At the HSE06 on r²SCAN geometries level, an O atom (bonded to 3 In; to 3 In and 1 Ga without the defect; 2.53 Å from the defect) at an O vacancy (charge +2; the missing O was bonded to 2 In and 2 Zn; nearest metals Zn at 2.1 Å, In at 2.3 Å, In at 2.4 Å, Zn at 2.6 Å and Ga at 3.2 Å) in amorphous InGaZnO4 (remark: such values missed their lab check; a learned potential made the glass) shows a ¹⁷O QCC (C_Q) of 4.39 MHz.